DFT results

- C$_2$H$_4$N$_6$O$_2$ in No. 15: r2SCAN+rVV10 m$_h$ at 8° to the (100) plane normal 1.6 m_e, hole effective mass at 8 degrees from the crystallographic c direction 2.9 m_e, effective mass of holes in the b direction 4.3 m_e
- Mo4O11 in Cc: r2SCAN+U hole effective mass along the a axis 0.98 m_e, effective mass of holes in the b direction 1.2 m_e
- BrCl$_3$Na$_4$O$_{12}$ in No. 146: r²SCAN hole effective mass in the ab plane 9.0 m_e, c-axis hole effective mass 13 m_e
- C9H5O5Re in P-1: r2SCAN+rVV10 hole effective mass m$_h$* at 11° from [100] 17 m_e, hole mass m$_h$ at 6 degrees from [01−1] 38 m_e, hole mass m$_h$ at 21 degrees from [011] 46 m_e